{"formula": "RbKMnCl4", "sg": "P21/m", "xc": "r2SCAN+U+rVV10 shifted to the HSE06 gap", "refractive index at long wavelengths": 1.61, "electronic permittivity": 2.60, "refractive index at 589 nm": 1.63, "birefringence at long wavelengths": 0.015, "birefringence at 589 nm": 0.016, "Abbe number": 44}
{"formula": "Ti3Te4Se2", "sg": "P3m1", "xc": "r2SCAN+rVV10", "permittivity at 633 nm (ε1)": 4.2, "permittivity at 633 nm (ε2)": 7.5}